Calculated properties

crystal	symmetry	functional	cell volume per atom [Å^3/atom]
IrInSi3P4	P1	DFT (r2SCAN)	18.0
Bi2Pd3S6	P-3m1	rev-vdW-DF2	21.4
Li2PbGeTe4	I-42m	DFT-PBEsol	28.5
GeW2TeSe4	P3	DFT (r2SCAN)	25.9